First-principles data

Ir$_3$Ge-coated iridium (111) at 250 °C under a strain of +1.5% was studied in PBE, where its d-band centre equals -2.13 eV, its lowest exchange energy with the second layer equals 0.42 eV, its C-O stretch of atop CO equals 2031 cm⁻¹ and its CO coverage equals 0.50 ML.
A (115) slab of Zr$_2$Ir$_6$Pt$_7$Al$_5$ (#123) was studied in DFT (r2SCAN), where its surface energy equals 2.12 J/m².
Within PBEsol, SiO2: α-quartz with 1 C and 2 H added, in charge state +2, structure 4d03ad is found to have an energy from the start of -0.28 eV.
Be$_4$Al$_5$B$_{11}$O$_{28}$ (#1) was studied in DFT (r2SCAN), where its density equals 3.08 g/cm³, its energy above competing phases equals 35 meV/atom and its cohesive energy equals 6.60 eV/atom.
ZnAl$_2$Rh$_2$O$_7$ (#160) was studied in DFT (r2SCAN), where its bulk modulus equals 228 GPa.
Within DFT (r2SCAN), a (010) slab of LaOs$_2$RhB$_2$ (#65) (terminated at a different atomic plane) is found to have a surface energy of 2.09 J/m².
Within r2SCAN, Si:Ga (N_Ga = 10^19.8 cm⁻³, T$_{growth}$ = 1125 °C) is found to have a log10 of the holes per cm³ of 19.80, an acceptor level of 0.0398 eV and a supersaturation of -0.307 eV.
A (01-12) slab of CuGaAl (#166) was studied in DFT (r2SCAN), where its work function equals 4.47 eV.
GaSb, doped with 10^20.03 cm⁻³ Zn, grown at 675 °C with anion share 0.85 and 10^−3 bar of hydrogen, annealed at 400 °C was studied in HSE (33% exact exchange) defect energies in mass action, where its log10 of the holes per cm³ equals 20.03 and its supersaturation equals -0.312 eV.
In the lab, GeS (orthorhombic, Pnma) shows a band gap of 1.65 eV (direct). GeS (Pca21) was studied in hybrid DFT (HSE06), where its theoretical band gap equals 1.34 eV.
Within DFT (r2SCAN), Cu$_3$FeSe$_4$ (#215) is found to have a largest atomic moment of 3.09 μB, a magnetisation of 0.21 T, a size of the spin polarisation at Fermi level of 94 % and a lead of parallel spins over the best other order of 35 meV per magnetic atom.
Be$_4$GaSbTe$_4$ (#44) was studied in r2SCAN+rVV10, where its energy of formation equals -0.37 eV per atom.
Within LDA, the TiN gate on 2.9 nm of HfO$_2$ over 0.4 nm of interfacial SiO$_2$ (1 Al and 1 Y in the atomic plane of the cap, 1 Pt in that of the contact) is found to have a threshold voltage of 0.161 V, a log10 of the gate leakage of -6.45 A/cm², a channel charge of 8.93 10¹²/cm², an effective work function of 4.37 eV and a work of separation of 7.55 J/m².
Within PBE bands corrected to HSE06 with PBE electron-phonon scattering, in energy-diffusion and device equations, a zb-AlGa$_3$N$_4$ layer (thickness d = 20 µm, doping N = 2 × 10¹⁵ cm⁻³) is found to have a breakdown voltage of 3260 V and a peak field at breakdown of 2.03 MV/cm.
CsNa$_2$PO$_4$ (#63) was studied in hybrid DFT (HSE06), where its theoretical band gap equals 5.52 eV.
I-exposed Si(001) with incorporated In at Δμ_I = −0.68 eV was studied in LDA, where its surface energy equals 0.882 J/m², its mean surface stress equals -0.0825 N/m, its distance to a phase boundary equals 0.48 eV and its segregation energy equals -1.03 eV.